Calculated properties

AgF5Fr(1 0 0) slab in C2/m, No. 12, slab thickness = 4.4 Å | HSE06 hybrid DFT | density of electronic states g(E) within roughly 0.2 eV on either side of the Fermi level: 0.061 states/eV per atom
Mo2Zn(10-10) slab in P-3m1, No. 164, slab thickness = 7.7 Å | HSE06 hybrid DFT | density of electronic states g(E) within roughly 0.2 eV on either side of the Fermi level: 0.637 states/eV per atom